crystal  method  remark  result
CoSn$_2$ on an AlN (0001) substrate  r2SCAN with HSE06 band edges  this method failed its lab check  electron injection barrier 1.58 eV; hole injection barrier 4.02 eV
YP (100)/BaAgP (10$\bar{1}$0) junction  r2SCAN+rVV10  -  shortest distance across the interface 2.38 angstrom; interfacial dipole 0.33 eV
TaNi3 on α-Ga2O3(11-20)  r2SCAN with HSE06 band edges  this method failed its lab check  electron injection barrier 0.52 eV; hole injection barrier 4.10 eV
P63/mmc WS2(0001) on Imma Ca3GeO(011)  r2SCAN+rVV10 with HSE06 band edges  -  valence band offset (WS$_2$ relative to Ca$_3$GeO) -1.08 eV; conduction band offset (WS$_2$ relative to Ca$_3$GeO) -0.18 eV
BaMg$_2$P$_2$ (0001) contacted by Co$_2$MnSn (111)  r2SCAN+rVV10 with HSE06 band edges  this method failed a lab check: a barrier's change between two metals on one substrate  electron injection barrier 0.18 eV; hole injection barrier 1.58 eV
P-4m2 AlInAs2(100) [zincblende (110)] on F-43m InP(110)  r2SCAN+rVV10 with HSE06 band edges  not checked against measurements  valence band offset (AlInAs$_2$ relative to InP) 0.26 eV; conduction band offset (AlInAs$_2$ relative to InP) 0.27 eV
TaS$_2$ (0001)/Ag (111) junction  r2SCAN+rVV10  -  work of separation 1.29 J/m2; shortest distance across the interface 2.60 angstrom; work function difference (TaS$_2$ minus Ag) 1.67 eV
film of Mo (110) on bixbyite-structured Y$_2$O$_3$ (110)  r2SCAN+rVV10  this method failed a lab check: a work of adhesion's change between two substrates  work of separation 1.47 J/m2; W$_{adh}$ (upper limit 2 × metal surface energy) 1.47 J/m2; equilibrium wetting angle θ$_{eq}$ 124 degrees